{"compound": "CdAsP", "space_group": "I2_12_12_1", "system": "temperature: 300", "method": "Boltzmann equation in r2SCAN", "BTE-calculated mean phonon thermal conductivity κph at 300 K using the r²SCAN functional [W/(m K)]": 4.21, "smallest eigenvalue of the κL tensor at 300 K (r2SCAN-BTE) [W/(m K)]": 3.15, "lattice thermal conductivity anisotropy ratio κ_max/κ_min at 300 K (BTE, r2SCAN)": 1.76, "⟨Γ/ω⟩ (phonon BTE, r2SCAN, 300 K) [%]": 1.60, "off-diagonal fraction κOD/κL at 300 K (BTE, r2SCAN) [%]": 2.00}
{"compound": "In5AsP4(132)", "space_group": "I-4", "method": "r2SCAN+rVV10", "surface energy per unit area [J/m2]": 0.82}
{"compound": "Ru4TaZr2Er(112)", "space_group": "P4/mmm", "method": "DFT-r2SCAN", "surface energy per unit area [J/m2]": 2.17}
{"compound": "AlGaGeSiAs2", "space_group": "P3m1", "system": "temperature: 300", "method": "Boltzmann equation in PET-MAD, on a structure that the potential relaxed and DFT didn't", "mean lattice thermal conductivity κL at 300 K (BTE, machine learning potential) [W/(m K)]": 44.76, "largest principal value of the lattice thermal conductivity tensor at 300 K (machine learning interatomic potential, phonon BTE) [W/(m K)]": 47.45, "lattice thermal conductivity along the least conductive direction at 300 K (BTE, machine-learned potential) [W/(m K)]": 39.39, "κph anisotropy ratio (max/min, 300 K, MLFF + BTE)": 1.20, "average lattice thermal conductivity without isotope scattering at 300 K from the Boltzmann transport equation with a machine-learned interatomic potential [W/(m K)]": 47.33, "MLIP-BTE average phonon linewidth normalized by frequency at 300 K [%]": 0.32}